DFT results

formula	system	method	remark	result
m-ZrO₂ (111) slab in vacuum (P21/c, 2 cation layers)	bare	r2SCAN+rVV10	not checked against measurements; the k-mesh can miss a band edge	Eea relative to the bulk conduction-band edge (mean of both sides) 3.05 eV
freestanding (011)-oriented Hf₀.₅Zr₀.₅O₂ thin film 8 cation layers thick, cut from the ferroelectric orthorhombic Pca2_1 phase	polar axis c, Hf and Zr in alternate planes, with 1 NH3 taken up on each face per 37 Å² cell	one-shot HSE06 on r2SCAN+rVV10 orbitals and geometries	not checked against measurements; it may have no barrier to the lower form; sensitive to the arrangement of H; only metastable; the k-mesh can miss a band edge	E_vac − E_CBM(bulk) at the positive polar face 0.50 eV; bulk-referenced electron affinity (negative polarization face) 2.57 eV